Simulation summary

Compound & Case & Functional & Remark & Average change in boron 1s binding energy from its perfect-crystal value for 2 atoms 1.9 Å from the defect center (initial-state approximation) [eV] & Average change in boron 1s binding energy from its perfect-crystal value for 2 atoms 2.7 Å from the defect center (initial-state approximation) [eV] & Initial-state B 1s core-level shift ΔE$_B$ with respect to the perfect crystal for the atom at 3.0 Å from the defect centre [eV] & Average change in boron 1s binding energy from its perfect-crystal value for 2 atoms 3.3 Å from the defect center (initial-state approximation) [eV] & Average change in boron 1s binding energy from its perfect-crystal value for 2 atoms 3.5 Å from the defect center (initial-state approximation) [eV] \\
\hline
hexagonal boron nitride & Mg$_\text{B}$–V$_\text{N}$ center, at the measured lattice, charge 0 & r²SCAN & such values missed their lab check, which had only other elements & 0.91 & -0.81 & 0.56 & -0.96 & 0.48 \\